First-principles data

MACE-MPA-0 (machine-learned potential) run on ordered W0.25Mo0.75Se1.75Te0.25 (Pm, #6), neutral Mo vacancy (V_Mo) (next to 4 Se and 2 Te), 24-atom supercell, elemental reference states (remark: doubtful: it includes the strain energy of another functional's geometry) finished: formation energy E_f = 3.20 eV
r2SCAN run on ZnRuHf2(110) surface (P4/mmm, #123), d_slab = 6.8 Å (remark: doubtful) finished: N(E) within ~0.2 eV of EF = 0.681 states/eV per atom
HSE06 run on stannite Cu2ZnSiTe4 (I-42m), Sn substituting for Si, 1 in 4 (remark: doubtful: it includes the strain energy of another functional's geometry) finished: substitutional energy = -0.21 eV
PET-OMat-S (machine-learned potential) run on Co4WTa (P63mc, #186) finished: mean atomic volume = 12.3 Å³ per atom
r2SCAN run on Sn4Ge10SiC (P1, #1) finished: alloy formation enthalpy from the Cm parent compounds Sn2Ge5Si and Sn2Ge5C = 10.14 meV per atom
HSE06 run on ordered AlP0.25As0.5Sb0.25 (I-42m, #121) finished: computed max. energy gap near EF = 1.822 eV, computed electronic gap between occupied and empty levels = 1.822 eV
r²SCAN+SOC run on MoTaN (P4/nmm, #129), Na incorporated on the Mo sublattice (Na_Mo), site fraction 1/8 finished: substitutional energy = 3.94 eV
HSE06 run on NiIrTiSc(110) surface (F-43m, #216), d_slab = 8.8 Å finished: computed E_gap = 0.00 eV
r2SCAN run on PtNa2Te2(100) surface (Cmc21, #36), d_slab = 7.8 Å finished: specific surface energy = 0.58 J m⁻²
HSE06 run on Ti2HfIr2CoAl2 (P-4m2) finished: N(E) within ~0.4 eV of EF = 0.355 states/eV per atom
PBEsol run on MoTa3Hf4Ge4 (Pm, #6) finished: N(E) within ~0.4 eV of EF = 0.404 states/eV per atom, alloy formation enthalpy from the Pnma parent compounds HfMoGe and HfTaGe = -21.46 meV per atom
HSE06 run on hilgardite-1A (Ca2H2B5O10Cl), neutral O vacancy (V_O) (site 5 of 10), 40-site supercell finished: computed max. energy gap near EF = 5.692 eV, computed electronic gap between occupied and empty levels = 5.692 eV